(110) ordered NiGa$_{0.8}$Al$_{0.2}$ surface (P4/mmm, no. 123), 8.2 Å thick film; LDA (remark: doubtful); density of states within about 0.2 eV of the Fermi level 0.575 states/eV per atom
HgPt, (110) thin film, approximately 8 Å thick, with Cd on the outermost Hg sites; HSE06; density of states within about 0.2 eV of the Fermi level 0.232 states/eV per atom
Na2LiRhH6 (Fm-3m), (110) surface, 7.6 Å film; r2SCAN; electron affinity 2.53 eV
(11$\bar{2}$0) CoLa$_{2}$Si surface (R3m, no. 160), 8.1 Å thick film; PBEsol; electron affinity 2.53 eV
LaLuO2Te (I4mm); HSE06; lattice constant a 3.981 Å; lattice constant c 12.76 Å; density 7.774 g/cm³; mean distance to the nearest neighbour 2.500 Å; mean distance from Lu to its 4 nearest neighbours 2.219 Å
(110) Al$_{2}$CuCo$_{3}$ surface (P4mm, no. 99), 7.9 Å thick film; HSE06; net magnetic moment 0.88 μB/atom
AgMgSe$_{2}$O$_{6}$ (C2/m, no. 12), Sb at the Se position (Sb$_{Se}$), 1/6 substitution; PET-OMat-S (machine-learned potential); substitution energy 0.11 eV
CoTa$_{4}$Si (P4/mcc, no. 124), neutral He in an interstitial position (He$_{i}$), 24-atom host supercell, chemical potentials taken from the elemental phases; r²SCAN-L (remark: doubtful: it includes the strain energy of another functional's geometry); formation energy 3.89 eV